r2SCAN+rVV10 run on triclinic Hg2O (P-1, No. 2) finished: bulk modulus K = 48 GPa
r2SCAN+U run on monoclinic FeCrO3 (P2_1/c, No. 14) finished: net spin moment = 0.00 μB/atom
HSEsol run on orthorhombic AuBS2 (Ibam, No. 72) finished: formation energy from the elements = -0.31 eV atom⁻¹
HSE06 run on rhombohedral BeSiF6 (R-3, No. 148) finished: formation energy from the elements = -3.20 eV atom⁻¹
r2SCAN run on wurtzite SiC finished: formation energy from the elements = -0.29 eV atom⁻¹ [experiment: SiC (phase not stated): formation enthalpy = -0.338 eV/atom (298 K)]
r2SCAN run on monoclinic SrLaFe2O6 (C2, No. 5) finished: atomic volume = 11.7 Å3/atom
r2SCANh run on tetragonal GaAl2P3 (P-4m2, No. 115) finished: calculated VBM–CBM gap = 2.32 eV
r2SCAN+U run on rhombohedral RbNi2O4 (R-3m, No. 166) finished: atomic volume = 13.2 Å3/atom
r2SCAN run on hexagonal GdGa3 (P6_3/mmc, No. 194) finished: net spin moment = 0.00 μB/atom
r2SCAN run on NH4P (P21/c) finished: mass per unit volume = 1.24 g/cm3, ΔE vs. competing phases = 84 meV atom⁻¹, cohesive energy = 3.07 eV atom⁻¹
r2SCAN+rVV10 run on orthorhombic Ca2Mn2SbAs3 (Imm2, No. 44) finished: maximum on-site magnetic moment = 3.85 μ_B, saturation magnetization = 0.00 T, E(lowest non-FM order) − E(FM) = -456 meV per magnetic atom
HSE06 run on monoclinic NaLu2HF6 (C2/m, No. 12) finished: atomic volume = 12.6 Å3/atom
the RPA on formation and cohesion (on PBEsol's orbitals) run on low-temperature LaIr2Si2 finished: formation energy E_f at the RPA level = -1.03 eV atom⁻¹
r2SCAN run on hexagonal Zr5CAs3 (P6_3/mcm, No. 193) finished: net spin moment = 0.00 μB/atom
r2SCAN run on orthorhombic U9B2N9 (Cmmm, No. 65) finished: mass per unit volume = 13.64 g/cm3, ΔE vs. competing phases = 13 meV atom⁻¹, cohesive energy = 6.65 eV atom⁻¹, DOS at the Fermi level = 0.58 per eV per atom
rev-vdW-DF2 run on orthorhombic KBe4AsSe3 (Amm2, No. 38) finished: formation energy from the elements = -0.68 eV atom⁻¹